Calculated properties

| formula | case | method | remark | result |
|---|---|---|---|---|
| bare monoclinic ZrO2(-111) | reaction MoO2Cl2 → MoO2Cl* + Cl* (dissociative adsorption), A = 1.33 nm² per surface cell | r²SCAN+rVV10 | - | interatomic distance of the newly created Mo-O bond in the reaction product 2.31 angstrom; interatomic distance of the newly created Cl-Zr bond in the reaction product 2.46 angstrom |
| non-crystalline HfO2 with 6.7 surface OH groups per square nanometer | reaction MoOF4 → MoOF3* + F*, A = 1.19 nm² per cell | r²SCAN+rVV10 | one patch of a glass that a learned potential made; other bonds change too | interatomic distance across the newly formed Mo–O bond in the relaxed product 1.81 angstrom; interatomic distance across the newly formed F–Hf bond in the relaxed product 2.10 angstrom |
| amorphous WO3 with an OH density of 4.1 nm⁻², as a model of native W oxide | reaction MoOCl4 → MoOCl3* + Cl*, A = 1.46 nm² per cell | r²SCAN+rVV10 | one patch of a glass that a learned potential made | interatomic distance across the newly formed Mo–O bond in the relaxed product 1.80 angstrom; interatomic distance across the newly formed Cl–W bond in the relaxed product 2.38 angstrom |
| amorphous SiO2 with 4.1 Si-CH3 per nm² | reaction MoOCl4 → MoOCl3* + Cl* (opening one of the surface's Si-O bonds), 1.45 nm² cell | r²SCAN+rVV10 | may include the release of crowding strain; one patch of a glass that a learned potential made; the slab may have a lower form | interatomic distance across the newly formed Mo–O bond in the relaxed product 1.85 angstrom; interatomic distance across the newly formed Cl–Si bond in the relaxed product 2.05 angstrom |
| OH-covered Cu2O(100) (5.6 bridging OH per nm²), a model for native Cu oxide | reaction O-H* + MoCp2H2 → O-MoH2(C5H5)* + CpH (with that O pulled off the surface; MoCp2H2 = bis(cyclopentadienyl)dihydridomolybdenum), A = 1.43 nm² per cell | r²SCAN+rVV10 | other bonds change too | interatomic distance across the newly formed Mo–O bond in the relaxed product 1.70 angstrom |
| OH/H-terminated Si(100)-(2×1) (one of each per dimer, all OH on the same side of the dimer row) | reaction O-H* + MoO2Cl2 → O-MoO2Cl* + HCl, A = 1.18 nm² per cell | r²SCAN+rVV10 | - | interatomic distance across the newly formed Mo–O bond in the relaxed product 1.86 angstrom |